{"formula": "zinc-blende GaP", "sg": "F-43m", "case": "vacancy on P's site, charge +3, no free-carrier scattering, 1e20 defects/cm³", "xc": "PBEsol (partly with r²SCAN force constants) + T-matrix and Boltzmann transport", "remark": "the same calculation in r2SCAN missed its lab check on dopants that give free carriers; the defect's scattering is probably a little low; a lower structure may have been missed; this charge state may not be the stable one", "mean defect-induced phonon scattering rate at 0.5 THz [ns⁻¹]": 0.14, "mean defect-induced phonon scattering rate at 1 THz [ns⁻¹]": 2.8, "mean defect-induced phonon scattering rate at 1.5 THz [ns⁻¹]": 20, "mean defect-induced phonon scattering rate at 2 THz [ns⁻¹]": 88, "mean defect-induced phonon scattering rate at 3 THz [ns⁻¹]": 110}
{"formula": "Pca2_1 HfO₂ (100) slab in vacuum (6 cation layers)", "case": "polar axis [001], bare (1×2) slab, 2 Al on Hf sites and 1 oxygen vacancy per 51 Å², dopants in the 2nd cation layer", "xc": "r²SCAN+rVV10", "remark": "this method missed its lab check; the doped film is only metastable; the doped film is only metastable with the dopants in the middle", "ΔE_seg vs. mid-slab site (< 0 if segregation is favored) [eV per Al]": -0.478}
{"formula": "amorphous Al₂O₃ bearing 7.2 OH groups per square nanometer", "case": "S atom (bonded to O of the surface; accepting 2 H bonds from O) of adsorbed atomic S, coverage 0.90 × 10¹⁴ cm⁻²", "xc": "PBEsol ΔSCF on r²SCAN+rVV10 geometries", "remark": "not checked against measurements; one small patch, and a learned potential made the glass; the surface is metastable, as it has a lower form; at best metastable, as a reacted form is lower; less sure, as electrons probably drifted into a level that the hole pulls down", "S 2p3/2 binding energy shift relative to S bonded to 2 H in gas-phase H₂S [eV]": -2.69}
{"formula": "polar orthorhombic (Pca21) HfO2 with Sr on 3.12% of the cation sites and compensating vacancies on 1.56% of the O sites", "case": "(111) film at +2% biaxial strain, one quasi-random Hf31SrO63 cell, uniform polarization reversal with oxygen crossing the cation planes, through Pbcm", "xc": "r²SCAN+rVV10", "remark": "this method missed its lab check; real films switch at far lower fields", "intrinsic coercive field for forward switching, from the steepest slope of the energy path [MV/cm]": 19.7, "theoretical intrinsic coercivity from the steepest slope of the polarization-reversal path, backward [MV/cm]": 17.6}